First-principles data

Al4BSbAs4 in Imm2 | SevenNet-0 (machine-learned potential) | isotropic shear modulus μ (Hill approximation): 30.45 GPa | E_Hill: 79.62 GPa | maximum zone-centre phonon frequency ω_max of the modelled cell: 554.2 cm^-1 | ΔE_mix vs. Imm2 Al4BSb5 and Imm2 Al4BAs5: -22.76 meV/atom | Poisson's ratio from the Hill-averaged bulk and shear moduli: 0.308 | empirical-model Hv: 4.597 GPa
SnPdAg2 in Pmn21 | PET-MAD-S 1.6 (machine-learned potential) | isotropic shear modulus μ (Hill approximation): 27.82 GPa | E_Hill: 76.50 GPa | Poisson's ratio from the Hill-averaged bulk and shear moduli: 0.375 | polycrystalline longitudinal elastic wave velocity v_l: 3.670 km/s | polycrystalline shear wave velocity: 1.641 km/s | elastic-constant Debye temperature T_D: 211.4 K
Zn5S3SeTe in Imm2 | PBEsol | isotropic shear modulus μ (Hill approximation): 29.56 GPa | E_Hill: 77.10 GPa | Poisson's ratio from the Hill-averaged bulk and shear moduli: 0.304 | polycrystalline longitudinal elastic wave velocity v_l: 4.644 km/s | polycrystalline shear wave velocity: 2.463 km/s
Be3Cd2Mg3S8 in Cmm2 | PET-OMat-S (machine-learned potential) | isotropic shear modulus μ (Hill approximation): 27.74 GPa | E_Hill: 72.90 GPa | maximum zone-centre phonon frequency ω_max of the modelled cell: 533.2 cm^-1 | Poisson's ratio from the Hill-averaged bulk and shear moduli: 0.314 | polycrystalline longitudinal elastic wave velocity v_l: 5.850 km/s | polycrystalline shear wave velocity: 3.045 km/s
zinc blende hafnium(IV) carbide in F-43m | PET-MAD-S 1.6 (machine-learned potential) | isotropic shear modulus μ (Hill approximation): 52.09 GPa | E_Hill: 139.8 GPa | elastic constant C11: 190.4 GPa | elastic constant C12: 126.4 GPa | elastic constant C44: 72.25 GPa; vs experiment: HfC (B1 NaCl, Fm-3m): shear modulus = 193 GPa; HfC (Fm-3m): Young's modulus = 464 GPa
Cu3AgO2 in Cmce | MACE-MPA-0 (machine-learned potential) | isotropic shear modulus μ (Hill approximation): 6.33 GPa | E_Hill: 18.47 GPa | Poisson's ratio from the Hill-averaged bulk and shear moduli: 0.458 | polycrystalline longitudinal elastic wave velocity v_l: 3.625 km/s | polycrystalline shear wave velocity: 1.004 km/s | elastic-constant Debye temperature T_D: 139.7 K
InScO3 in R3c | MACE-MPA-0 (machine-learned potential) | isotropic shear modulus μ (Hill approximation): 71.39 GPa | E_Hill: 186.7 GPa | elastic constant C11: 274.4 GPa | elastic constant C12: 134.2 GPa | elastic constant C13: 103.9 GPa | elastic constant C33: 234.2 GPa
ZnMgO2 in P-4m2 | PBE | isotropic shear modulus μ (Hill approximation): 43.78 GPa | E_Hill: 117.2 GPa | elastic constant C11: 203.2 GPa | elastic constant C12: 58.60 GPa | elastic constant C13: 106.6 GPa | elastic constant C33: 141.4 GPa
Mo2Ti2ZrHfN6 in Pm | MACE-MPA-0 (machine-learned potential) | isotropic shear modulus μ (Hill approximation): 98.88 GPa | E_Hill: 261.4 GPa | maximum zone-centre phonon frequency ω_max of the modelled cell: 537.9 cm^-1 | ΔE_mix vs. Pm ZrTiMoN3 and Pm HfTiMoN3: 2.288 meV/atom | Poisson's ratio from the Hill-averaged bulk and shear moduli: 0.322 | polycrystalline longitudinal elastic wave velocity v_l: 6.739 km/s
Ga3AlAs4 in Pm-3m | PET-OMat-S (machine-learned potential) | isotropic shear modulus μ (Hill approximation): 26.66 GPa | E_Hill: 70.74 GPa | ΔE_mix vs. Fm-3m AlAs and Fm-3m GaAs: 3.403 meV/atom | Poisson's ratio from the Hill-averaged bulk and shear moduli: 0.326 | polycrystalline longitudinal elastic wave velocity v_l: 4.237 km/s | polycrystalline shear wave velocity: 2.151 km/s
GaTaO4 in Cmc21 | SevenNet-0 (machine-learned potential) | isotropic shear modulus μ (Hill approximation): 46.88 GPa | E_Hill: 123.6 GPa | maximum zone-centre phonon frequency ω_max of the modelled cell: 939.7 cm^-1 | Poisson's ratio from the Hill-averaged bulk and shear moduli: 0.318 | polycrystalline longitudinal elastic wave velocity v_l: 5.120 km/s | polycrystalline shear wave velocity: 2.644 km/s
ZnHg3S2Te2 in Cm | PBEsol | isotropic shear modulus μ (Hill approximation): 16.65 GPa | E_Hill: 45.09 GPa | maximum zone-centre phonon frequency ω_max of the modelled cell: 267.0 cm^-1 | Poisson's ratio from the Hill-averaged bulk and shear moduli: 0.354 | polycrystalline longitudinal elastic wave velocity v_l: 3.167 km/s | polycrystalline shear wave velocity: 1.506 km/s
Fe in Fm-3m | PET-OMat-S (machine-learned potential) | isotropic shear modulus μ (Hill approximation): 99.92 GPa | E_Hill: 229.4 GPa | elastic constant C11: 168.6 GPa | elastic constant C12: 78.67 GPa | elastic constant C44: 169.1 GPa | Poisson's ratio from the Hill-averaged bulk and shear moduli: 0.148; vs experiment: Fe (Im-3m): shear modulus = 82 GPa (polycrystal, electrolytic), Young's modulus = 211.4 GPa (293 K, soft), Poisson's ratio = 0.28 (welded)
Al2Ta3SiC5 in P1 | MACE-MPA-0 (machine-learned potential) | isotropic shear modulus μ (Hill approximation): 75.39 GPa | E_Hill: 196.9 GPa | maximum zone-centre phonon frequency ω_max of the modelled cell: 588.4 cm^-1
cubic cadmium(II) selenide in F-43m | MACE-MPA-0 (machine-learned potential) | isotropic shear modulus μ (Hill approximation): 12.49 GPa | E_Hill: 33.83 GPa | elastic constant C11: 47.67 GPa | elastic constant C12: 34.30 GPa | elastic constant C44: 18.95 GPa | Poisson's ratio from the Hill-averaged bulk and shear moduli: 0.354; vs experiment: CdSe (F-43m): Young's modulus = 53 GPa (film, on GaSb (211)B substrate, nanoindentation); CdSe (P63mc): shear modulus = 15.3 GPa, Poisson's ratio = 0.37
LuYO3 in R3c | PBE | isotropic shear modulus μ (Hill approximation): 69.26 GPa | E_Hill: 179.5 GPa | elastic constant C11: 269.9 GPa | elastic constant C12: 129.4 GPa | elastic constant C13: 91.72 GPa | elastic constant C33: 187.5 GPa
Al2In2As3Sb in Amm2 | LDA | isotropic shear modulus μ (Hill approximation): 30.24 GPa | E_Hill: 77.95 GPa | maximum zone-centre phonon frequency ω_max of the modelled cell: 344.0 cm^-1 | Poisson's ratio from the Hill-averaged bulk and shear moduli: 0.289 | empirical-model Hv: 4.566 GPa | polycrystalline longitudinal elastic wave velocity v_l: 4.529 km/s
Sn3Bi4GeO14 in R-3m | SevenNet-l3i5+D3(BJ) (machine-learned potential) | isotropic shear modulus μ (Hill approximation): 67.74 GPa | E_Hill: 179.9 GPa | maximum zone-centre phonon frequency ω_max of the modelled cell: 695.4 cm^-1 | Poisson's ratio from the Hill-averaged bulk and shear moduli: 0.328 | polycrystalline longitudinal elastic wave velocity v_l: 5.621 km/s | polycrystalline shear wave velocity: 2.844 km/s
WFeCo2P2 in Pmn21 | MACE-MPA-0 (machine-learned potential) | isotropic shear modulus μ (Hill approximation): 96.03 GPa | E_Hill: 249.9 GPa
Sn2SiGe3 in Cmc21 | GFN1-xTB (tight binding) | isotropic shear modulus μ (Hill approximation): 26.97 GPa | E_Hill: 71.77 GPa | maximum zone-centre phonon frequency ω_max of the modelled cell: 352.5 cm^-1 | ΔE_mix vs. P63mc SiGe and P63mc SnGe: -44.95 meV/atom | Poisson's ratio from the Hill-averaged bulk and shear moduli: 0.331 | empirical-model Hv: 4.072 GPa
CdMg3H2F6 in C2/m | SevenNet-0 (machine-learned potential) | isotropic shear modulus μ (Hill approximation): 22.39 GPa | E_Hill: 54.62 GPa | maximum zone-centre phonon frequency ω_max of the modelled cell: 1379 cm^-1 | Poisson's ratio from the Hill-averaged bulk and shear moduli: 0.220 | polycrystalline longitudinal elastic wave velocity v_l: 4.441 km/s | polycrystalline shear wave velocity: 2.662 km/s
Al2Mg3Si3N8 in Pm | SevenNet-l3i5 (machine-learned potential) | isotropic shear modulus μ (Hill approximation): 93.57 GPa | E_Hill: 237.3 GPa | maximum zone-centre phonon frequency ω_max of the modelled cell: 1015 cm^-1
Zn2SnSiO6 in R3 | rigid-ion Morse (force field) | isotropic shear modulus μ (Hill approximation): 67.83 GPa | E_Hill: 178.2 GPa | maximum zone-centre phonon frequency ω_max of the modelled cell: 834.5 cm^-1 | ΔE_mix vs. R-3 ZnSnO3 and R-3 ZnSiO3: 32.80 meV/atom | Poisson's ratio from the Hill-averaged bulk and shear moduli: 0.313 | polycrystalline longitudinal elastic wave velocity v_l: 6.383 km/s
AlSc2InO6 in Cm | MACE-MPA-0 (machine-learned potential) | isotropic shear modulus μ (Hill approximation): 47.75 GPa | E_Hill: 127.4 GPa | maximum zone-centre phonon frequency ω_max of the modelled cell: 691.5 cm^-1 | Poisson's ratio from the Hill-averaged bulk and shear moduli: 0.334 | polycrystalline longitudinal elastic wave velocity v_l: 6.697 km/s | polycrystalline shear wave velocity: 3.345 km/s